{"formula": "hexagonal CoAg", "sg": "P-6m2, No. 187", "xc": "EAM (force field)", "bulk modulus [GPa]": 143}
{"formula": "MgZn2Cd3O6", "sg": "P3m1", "xc": "MACE-MPA-0 (machine-learned potential)", "bulk modulus [GPa]": 101}
{"formula": "hexagonal YNbN2S", "sg": "P-6m2, No. 187", "xc": "PET-OMat-S (machine-learned potential)", "bulk modulus [GPa]": 152}
{"formula": "trigonal Cd2HgSeTe2", "sg": "P3m1, No. 156", "xc": "PBEsol", "bulk modulus [GPa]": 44}
{"formula": "orthorhombic Y2Sc4AlGaN8", "sg": "Cmmm, No. 65", "xc": "PET-OMAD-S (machine-learned potential)", "bulk modulus [GPa]": 190}
{"formula": "orthorhombic Bi2Se2IBr", "sg": "Pmn21, No. 31", "xc": "PET-OMAD-S (machine-learned potential)", "bulk modulus [GPa]": 17}
{"formula": "orthorhombic Cs4HFI2", "sg": "Cmmm, No. 65", "xc": "PET-MAD-S 1.6+D3(BJ) (machine-learned potential)", "bulk modulus [GPa]": 12}
{"formula": "As2FeAlO6", "sg": "R3m", "xc": "PET-OMat-S (machine-learned potential)", "bulk modulus [GPa]": 90}